Simulation summary

Ru(0001) (clean surface), C atom (in C5H16NSi2; bonded to 3 H and Si; one of 5 alike) of reacted SiMe3(NHSiMe3) (split into C5H16NSi2 (on Ru) and CH3 (on Ru)), coverage = 0.99/nm2 by r2SCAN on r2SCAN+rVV10 geometries (remark: other products may be lower) => ground-state q_Bader(C) -0.77 e, Bader charge of C with the core hole (hole charge included) -1.46 e, extra electrons in the adsorbate's Bader volumes with the core hole relative to the ground state (overestimate of charge transfer) 0.48, peak-to-peak variation of the initial-state carbon 1s shift among like atoms 0.16 eV
an extra Al atom in amorphous CaMgSi2O6, charge +2, Fermi level at mid-gap, mean over cells' lowest sites by PBEsol on r2SCAN geometries (remark: not checked against measurements; a learned potential made the glass; charge or spin leaves the guest in some cells) => E_sol vs. bulk Al -0.85 eV, dissolution energy with respect to a free Al atom -4.66 eV
amorphous SiO2 with 4.1 OH/nm², reaction O-SiPh(OMe)2* + H2O → O-SiPh(OH)(OMe)* + MeOH (co-reactant's ligand exchange; following O-H* + SiPh(OMe)3 → O-SiPh(OMe)2* + MeOH; the grafted Si is bonded to one O of the surface), 1.45 nm² surface cell by ωB97M-V//r2SCAN+rVV10 (remark: r2SCAN+rVV10 missed its lab check on barriers; a higher saddle may lie on the way; one patch of a glass that a learned potential made) => transition-state energy relative to the adsorbed state 1.24 eV, ΔE_TS with reactants at infinite separation as reference 0.66 eV, reverse barrier from the adsorbed products 0.84 eV
Ge, B interstitial, q = +1 by HSE06 (remark: from a small supercell, whose images affect the defect strongly) => on-site spring constant k_min of boron in the most compliant direction 5.2 eV/Å², on-site force constant of B along the intermediate principal axis 5.2 eV/Å², largest eigenvalue of the on-site force-constant matrix of B 14.7 eV/Å²
Al(111) slab, initially bare, with N surface coverage of 7.3 atoms per square nanometre, 0.83 nm² surface cell by RPBE//r2SCAN+rVV10 (remark: a rebuilt layer, which a real surface needn't reach; r2SCAN+rVV10 missed its lab check on level shifts) => surface work function 3.94 eV, modification-induced work function change, ΔΦ -0.08 eV
an interstitial O2 molecule in amorphous In-Zn oxide (In:Zn = 1:3), at a site beside a void where it rests at charge 0 as a triplet O2 molecule, with O bonded to no metal, and O bonded to Zn at 2.47 Å, Fermi level at the conduction band minimum, against O2 gas by HISS (remark: a learned potential made the glass; not checked against measurements, and a related check on crystals missed; without dispersion; one site in one model; includes a lasting rearrangement of the glass) => defect formation energy E^f[X^q] for q = -2 -0.46 eV
the third transition state in the aqueous cleavage of the Si-O bond of SiF3-OSi(NH2)3 (a cluster model of silicon oxynitride) by HF, 3 further explicit waters, etchant at 1 mol/L, associative path; at this point: Si-F forms and H transfer by B3LYP-D4/C-PCM => Si(central)–O(leaving) bond length 1.713 angstrom, modulus of the imaginary frequency ω_i 137 cm-1, length of the partially formed Si-F bond 2.290 angstrom, angle between the incoming and leaving groups at the reaction center 86 °
amorphous Al2O3 on β-Ga2O3(-201), O atom (bonded to 3 Ga at 1.83 to 1.95 Å; 2.9 Å from the defect's centre; 3.5 Å into the β-Ga2O3 from the interface) at an O vacancy with added H (charge +1; 1.0 Å into the β-Ga2O3 from the interface) in a stack by r2SCAN ΔSCF on HSE06 geometries (remark: atoms' shifts narrowly missed their lab check; one small model of the interface; the glass has partly ordered) => core-level O 1s binding-energy shift (relative to the mean line inside the β-Ga2O3 without the defect) 0.56 eV